Calculated properties

According to PBEsol on r2SCAN geometries, Fe on Zr's site in ZrSi2 [Cmcm] (rich limits set by the pure elements or spontaneous vacancies, ignoring other compounds) (remark: not checked against measurements; may not be converged with the cell's size) has a solution energy of Fe under Zr-rich conditions, relative to bulk Fe of 3.29 eV and a solution energy of Fe under Si-rich conditions, relative to bulk Fe of 1.01 eV.
According to PBEsol ΔSCF on r2SCAN+rVV10 geometries, a surface Ge atom (bonded to 3 Ge, and to Cl of the adsorbate; 0.1 Å below the adsorbate-free surface's top heavy atom) beside the adsorbed product of the step Ge-H* + BCl3 → Ge-Cl* + BHCl2 on Ge(100)-(2×1), with one H on each dimer atom (coverage 0.78 per nm²) (remark: a 3p hole stands in for the 3d one; the product may have lower forms) has a Ge 3d5/2 core ionization energy (relative to the vacuum level of the surface with no adsorbate, calibrated using one experimental peak) of 34.24 eV and a XPS chemical shift of Ge 3d5/2 from the substrate component of 0.53 eV.
At the rev-vdW-DF2 level, Hf(CH3O)(MeCp) adsorbed on Hf/N-terminated HfN(100) shows a shortest adsorbate-to-substrate Hf–N bond distance of 2.12 Å, a minimum Hf-Hf bond length between adsorbate and surface of 3.12 Å, a shortest adsorbate-to-substrate O–Hf bond distance of 2.20 Å, a longest Hf-C bond length in the adsorbate of 2.54 Å, a maximum C–C bond distance in the adsorbate of 1.50 Å and an intra-adsorbate Hf–O bond length of 2.07 Å.
At the r2SCAN on r2SCAN+rVV10 geometries level, a surface Ga atom (bonded to 2 As, and to O of the adsorbate; 0.5 Å below the adsorbate-free surface's top heavy atom) beside reacted H2O2 (split into H2O (on Ga) and O (on As and Ga)) on clean (110) surface of GaAs (adsorbate coverage of 0.74 per nm²) (remark: other products may be lower) shows a ground-state QTAIM charge of Ga of 0.99 e and a net Bader charge of the core-ionized gallium atom, core-hole charge included of 0.99 e.
According to r2SCAN-D4//ωB97X-D3(BJ), the exchange reaction RhCl3(g) + SiH(CH3)3(g) → RhHCl2(g) + SiCl(CH3)3(g) (remark: not checked against measurements; a ground state's spin is unsure) has a ΔrH(298 K) of -138.1 kJ/mol.
At the LAK on r2SCAN geometries level, an O atom (bonded to 2 In and 2 Zn; 3.08 Å from the defect) at an O vacancy holding one H (charge +1; as H on metal; the missing O was bonded to 1 Ga and 2 Zn; nearest metals Ga at 1.8 Å, Zn at 2.1 Å, Zn at 2.8 Å, Zn at 3.2 Å and Zn at 3.3 Å) in amorphous In-Ga-Zn oxide (In:Ga:Zn = 1:1:4) (remark: such values missed their lab check; a learned potential made the glass; the sign means little, as η is near 1) shows a ¹⁷O C_Q of -2.37 MHz.
According to r2SCAN+rVV10, a 4-atom Ru cluster on hydroxylated monoclinic HfO2(-111), with 2.3 terminal OH and 2.3 bridging OH per nm² (lowest flat-lying form) has a d_min(Ru-Ru) in the cluster of 2.26 Å, a shortest interatomic distance to O in the surface of 2.11 Å, a net Bader charge of the cluster of 0.29 e, a ms of the cluster (Hirshfeld, net) of 5.9 μ_B and an adhesion energy relative to the free cluster frozen in its supported geometry (positive = bound) of 4.87 eV.
At the DD-r2SCAN level, Sn_{La} in A-type lanthanum oxide (spin magnetic moments of 0 and 1 μB in charge states +1 and 0, respectively, metastable in charge state 0) (remark: one charge is never the lowest (negative U); such values missed their lab check) shows an E_rel (q = +1, from the q = 0 geometry) of 2.30 eV.
According to LAK on r2SCAN geometries, BP (F-43m) with Ge on 6.25% of the B sites (2.7×10²¹ cm⁻³) (periodic array of neutral dopants, at the undoped r2SCAN lattice, no spin-orbit coupling) (remark: not checked against measurements; the Fermi level is uncertain) has an EF − EC of 0.478 eV.
At the BEEF-vdW on rev-vdW-DF2 geometries level, an ordered monolayer of the carboxylic acid C7H5F9O2 (R-COOH → RCOO* + ½ H2, R = 1H,1H,2H,2H-perfluorohexyl) on bare Al(111) (2.9 molecules per nm², 1 per cell) (remark: this kind of calculation missed its lab check; such changes were mostly too negative; a thicker slab binds a little more weakly) shows a ΔΦ of -0.46 eV.
According to harmonic transition-state theory on rev-vdW-DF2, the reaction CoCp(CO)2* → Co(CO)2* + (Cp)* on Si-terminated CoSi2(111) precovered with 8.1 Cl per nm² (supercell area of 1.49 nm²) (remark: this method missed its lab check on clean surfaces' barriers; the surface itself rearranges; a lower path may have been missed; only an estimate, as no saddle converged; may be too fast, as any rise to the separated fragments isn't counted; DFT didn't follow the whole path) has a log10 k_fwd (s⁻¹) at 200 °C of -9.3, a log10 k_fwd (s⁻¹) at 300 °C of -5.3, a log10 k_fwd (s⁻¹) at 400 °C of -2.5 and a log10 γ (reaction probability per gas-phase collision with the surface, no blocking by the layer, 300 °C) of -18.3.
At the DFT-LDA level, polar orthorhombic Hf0.5Zr0.5O2 (space group Pca2_1) with 3.12% of the cations replaced by Ba and 6.25% by Ta (no applied stress, random alloy modelled by one Zr15Hf14Ta2BaO64 SQS, single-domain, axis convention: 1 the longest axis, 3 parallel to P on the fluorite-referenced branch) (remark: not checked against measurements) shows a d33 of -3.4 pm/V, a d31 of -1.7 pm/V, a d32 of -2.3 pm/V, a d15 of -1.5 pm/V, a d24 of 9.6 pm/V and a thin-film piezoelectric coefficient d33,f along c, substrate-clamped of -4.84 pm/V.
At the r2SCAN+rVV10 level, the etch step *In + *AsH2 + HF(g) → *In-F + AsH3(g) (HF turning AsH2 into AsH3, with its F going to In; once the site has reacted with 2 HF) on bare In0.5Ga0.5As(110) slab (cell area 1.46 nm²) (remark: the alloy is an ordered stand-in) shows a zero-point vibrational energy (ZPVE) correction to the pre-reaction adsorption energy of 0.05 eV and a change in zero-point energy from isolated reactants to isolated products of -0.04 eV.
According to PBEsol ΔSCF on r2SCAN+rVV10 geometries, a surface Ru atom (bonded to 6 Al and 4 Ru, and to C and Co of the adsorbate; level with the adsorbate-free surface's top heavy atom) beside intact adsorbed dicobalt hexacarbonyl tert-butylacetylene on clean (110) surface of RuAl (adsorbate coverage of 1.00 per nm²) (remark: its lab check passed, but had no case like this; partly dissociated, with a bond stretched by over 18%; at best metastable, as a reacted form is lower) has a XPS chemical shift of Ru 3d5/2 from the substrate component of 0.28 eV.
At the PBEsol on HSE06 geometries level, a nearest-neighbor H_{i}–La_{Zr} pair in monoclinic zirconia [P21/c, #14] (charge +1, spin 1/2, about C1 symmetry, nucleus: Zr with 7 O at 2.03 to 2.45 Å, 2.06 Å from the atom with the most spin) (remark: a lower, rearranged state exists) shows a quadrupole interaction constant eQV_zz/h for zirconium-91 of 28.7 MHz and a N↑ − N↓ in the atom's Voronoi cell of -0.010 electrons.
At the r2SCAN meta-GGA level, Pt diffusion along the coincidence interface between Cu (111) and the (0001) face of β-Si3N4 (lattices matched 9:1 by surface cells, in-plane rotation 0°, Si3N4 lattice strained to fit by -0.3% and -0.3%) (remark: this method missed its lab check; an idealized interface; may depend on the cell's width) shows an activation energy difference relative to bulk diffusion, along the easiest direction of -0.26 eV and an activation energy of the triple product sδD_gb minus that of bulk diffusion (easiest direction) of -0.43 eV.
According to ωB97X-D3(BJ), the gas-phase insertion Ru(CH3)Cp(CO)2 + SiCl2 → Ru(SiCl2CH3)Cp(CO)2 has an interatomic distance of the former Ru–C bond in the product of 3.62 Å, a Mayer bond order of the broken Ru-C bond in the product of 0.00, a r(Ru–Si) for the bond formed in the product of 2.32 Å, a MBO of the newly formed Ru–Si bond in the product of 0.90, a r(Si–C) for the bond formed in the product of 1.86 Å and a MBO of the newly formed Si–C bond in the product of 1.18.
According to HSE06 on r2SCAN geometries, an O atom (bonded to 3 In and 1 Ga; 3.52 Å from the defect) at interstitial H (charge +1; as a hydroxyl; nearest metals Ga at 2.4 Å, Ga at 2.6 Å, Ga at 2.8 Å, In at 3.1 Å and Zn at 3.1 Å) in amorphous mixed oxide of indium, gallium and zinc in the atomic proportions 2:1:1 (remark: such values missed their lab check; a learned potential made the glass) has a ¹⁷O C_Q of -2.99 MHz.
According to optB88-vdW//rev-vdW-DF2, H2O2* → 2 OH* on Cp-precovered Rh(111) (1.9 Cp/nm²) (supercell area of 1.57 nm²) (remark: not checked against measurements) has a reaction energy with each species adsorbed separately of -2.78 eV.
According to LAK on r2SCAN geometries, a Zn atom (bonded to 4 O; 3.23 Å from the defect) at an O vacancy with one H 2.3 Å away (charge -1; as H on metal; the missing O was bonded to 2 Ga and 1 Zn; the metals nearest to the vacant site are Ga at 1.6 Å, Ga at 1.8 Å, Zn at 2.5 Å, Zn at 2.9 Å and Zn at 3.3 Å) in amorphous ternary oxide containing gallium and zinc in a mole ratio of 1 to 5 (remark: such values missed their lab check; a learned potential made the glass; metals trap two of the electrons, and in HSE06 such forms are almost never as stable as charge +1) has a C_Q(⁶⁷Zn) of 22.7 MHz.
At the DD-PBE0 on HSE06 geometries level, a nearest-neighbor N_{i}–Ga_{Al} pair in AlN (aluminum nitride) (charge state +1, S = 1, approximately Cs symmetry) shows a net spin magnetization summed over all Al sites of 0.12 electrons, a net spin magnetization summed over all Ga sites of 0.03 electrons and a net spin magnetization summed over all N sites of 1.85 electrons.
According to LC-ωPBE-D3(BJ)/SMD//B3LYP-D4, the aqueous-phase reaction H2O2 + Si(OH)(CH3)2(OSi(OH)3) → Si(OH)(CH3)2(OOH) + Si(OH)4 (undissociated species, c = 1 mol/L, pure H2O as implicit solvent only) (remark: checked against only a few measurements) has a free-energy change ΔG from reactants to products at 25 °C of 23.9 kJ/mol.
According to r2SCAN meta-GGA, a nearest-neighbor Mg_{Ga}–B_{Ga} pair in GaN (gallium nitride) (charge 0, C1 symmetry, local vibrational mode: the 2nd highest of 9) has a harmonic wavenumber ν̃ of 884 cm^-1, a harmonic vibrational frequency with the defect's ¹¹B replaced by ¹⁰B of 911 cm^-1 and a mode wavenumber in the harmonic approximation (one N 1.53 Å from the defect's B labelled as ¹⁵N rather than ¹⁴N) of 878 cm^-1.
According to r2SCAN+rVV10, SrO-terminated tetragonal SrTiO3 (001), originally clean, after adsorbing 14.9 HF per square nanometre (1.21 nm² supercell) (remark: a rebuilt layer, which a real surface needn't reach; from a provisional projection) has a mean ICOHP of the intact back bonds to Sr, Ti before the modification (surface O bonded to 1 H of the added atoms) of -2.81 eV and a mean ICOHP of the intact back bonds to Sr, Ti after the modification (surface O bonded to 1 H of the added atoms) of -1.77 eV.